{"formula": "Ga4 Pd3 Pt1 Sr2", "sg": "P4̄m2", "xc": "PET-OMat-S (machine-learned potential)", "average volume per atom [Å^3/atom]": 21}
{"formula": "Y2Ni3MnGe4", "sg": "P-4m2", "case": "-2.4% biaxial strain in the (001) plane", "xc": "DFT-r2SCAN", "average volume per atom [Å^3/atom]": 16}
{"formula": "Hf2 Pt1 Se10 Zr2", "sg": "P3m1", "case": "+1.5% uniaxial strain parallel to [112̄0]", "xc": "rev-vdW-DF2", "average volume per atom [Å^3/atom]": 24}
{"formula": "Ag3 Co1 Ni4", "sg": "Cmmm", "xc": "HISS", "remark": "doubtful", "average volume per atom [Å^3/atom]": 15}
{"formula": "RbPb2F5", "sg": "I4/mmm", "xc": "vdW-DF3-opt2", "average volume per atom [Å^3/atom]": 18}
{"formula": "Ca4 Mg1 Te5", "sg": "R3̄m", "case": "under an applied pressure of 3 GPa", "xc": "DFT-r2SCAN", "average volume per atom [Å^3/atom]": 29}
{"formula": "C1 F3 I3 Si1", "sg": "C2/m", "xc": "rVV10", "average volume per atom [Å^3/atom]": 28}
{"formula": "LaNiSb", "sg": "P63/mmc", "xc": "DFT-r2SCAN", "average volume per atom [Å^3/atom]": 24}
{"formula": "Cu4 Mg1 Mn1 Zn2", "sg": "P4/mmm", "case": "-1.5% biaxial strain parallel to (100)", "xc": "DFT-r2SCAN", "average volume per atom [Å^3/atom]": 13}
{"formula": "Ge2 Hf2 Ta1", "sg": "P4/mbm", "xc": "PET-OMat-S (machine-learned potential)", "average volume per atom [Å^3/atom]": 18}
{"formula": "C4 Hf2 V1 W1", "sg": "R3̄m", "xc": "DFT-r2SCAN", "average volume per atom [Å^3/atom]": 11}
{"formula": "MnCoGe", "sg": "Pnma", "xc": "DFT-PBEsol", "average volume per atom [Å^3/atom]": 12}